DFT results

With rev-vdW-DF2, we obtain for atomic Si on the Al/Ni-terminated NiAl(110) surface (1.4 Si atoms/nm², most stable site) a max. host atom displacement of 0.12 Å and a host deformation energy of 0.11 eV.
Calculations on atomic O on the Si-terminated tetragonal WSi2(112) surface (the most weakly bound atom of an adsorbed layer of 9.7 O atoms/nm² (8 per cell), with the others left on the surface, most stable site) with rev-vdW-DF2 (remark: the layer reconstructs the surface, and other reconstructions may be lower) yield a max. host atom displacement (combined effect of all O in the cell) of 1.50 Å and a total strain energy of the substrate in the simulation cell, arising from all its O atoms of 5.63 eV.
Calculations on an interstitial H atom beneath the IrSi(011) surface with Si termination (axes b < a < c, the most weakly bound atom of an adsorbed layer of 10.2 H atoms/nm² (8 per cell), with the others left on the surface, most stable site 2.15 to 4.3 Å deep) with rev-vdW-DF2 (remark: a whole plane shifted sideways, so it may depend on the slab's size) yield a max. host atom displacement (combined effect of all H in the cell) of 0.30 Å and a total strain energy of the substrate in the simulation cell, arising from all its H atoms of 0.82 eV.
Calculations on the transition state for diffusion of B into the Mo(110) surface (1.8 B atoms/nm², between its most stable site on the surface and that up to 2.15 Å deep) with rev-vdW-DF2 yield a max. host atom displacement of 1.32 Å and a host deformation energy of 2.50 eV.
With rev-vdW-DF2, we obtain for the transition state of oxygen in-diffusion at the (10-10) surface of ruthenium (1.4 O atoms/nm², between its most stable site up to 2.15 Å deep and that 2.15 to 4.3 Å deep) a max. host atom displacement of 0.49 Å and a host deformation energy of 2.25 eV.
With rev-vdW-DF2, we obtain for atomic O on the Si-terminated C54-TiSi2(111) surface (axes a < b < c, the most weakly bound atom of an adsorbed layer of 4.4 O atoms/nm² (3 per cell), with the others left on the surface, most stable site) (remark: the clean surface is partly reconstructed) a max. host atom displacement (combined effect of all O in the cell) of 1.15 Å and a total strain energy of the substrate in the simulation cell, arising from all its O atoms of 1.80 eV.
With rev-vdW-DF2, we obtain for interstitial B in the subsurface of Si-terminated tetragonal MoSi2(112) (1.2 B atoms/nm², most stable site 2.15 to 4.3 Å deep) a max. host atom displacement of 0.48 Å and a host deformation energy of 1.51 eV.
Calculations on interstitial H in the Cu(111) subsurface (2.0 H atoms/nm², most stable site 2.15 to 4.3 Å deep) with rev-vdW-DF2 yield a max. host atom displacement of 0.06 Å and a host deformation energy of 0.07 eV.
With rev-vdW-DF2, we obtain for the transition state for diffusion of H into the Ir(111) surface (the most weakly bound atom of an adsorbed layer of 10.3 H atoms/nm² (6 per cell), with the others left on the surface, between its most stable site up to 2.15 Å deep and that 2.15 to 4.3 Å deep) a max. host atom displacement (combined effect of all H in the cell) of 0.13 Å and a total strain energy of the substrate in the simulation cell, arising from all its H atoms of 0.55 eV.
Calculations on an adsorbed C atom on NiSi2(111) with Si termination (2.0 C atoms/nm², most stable site) with rev-vdW-DF2 yield a max. host atom displacement of 0.47 Å and a host deformation energy of 1.72 eV.
With rev-vdW-DF2, we obtain for an interstitial O atom beneath the Al3Ta(110) surface with Al termination (1.4 O atoms/nm², most stable site 2.15 to 4.3 Å deep) a max. host atom displacement of 0.21 Å and a host deformation energy of 0.54 eV.
With rev-vdW-DF2, we obtain for the TS for C penetration into the Co/Si-terminated CoSi2(110) surface (1.2 C atoms/nm², between its most stable site on the surface and that up to 2.15 Å deep) a max. host atom displacement of 1.27 Å and a host deformation energy of 1.31 eV.